Simulation summary

According to PBEsol on HSE06 geometries, Cl on O's site next to Nb on Zr's site in monoclinic ZrO2 (P21/c) (charge -1, spin 1/2, on the O site with 3 Zr at a mean 2.09 Å, about C1 symmetry, nucleus: Zr with 7 O at 2.11 to 2.31 Å, 3.02 Å from the atom with the most spin) (remark: hardly checked against measurements for such a metal; the isotropic part lacks core polarization) has an axial hyperfine parameter b of ⁹¹Zr (defined by A∥ = a + 2b) of 0.98 MHz.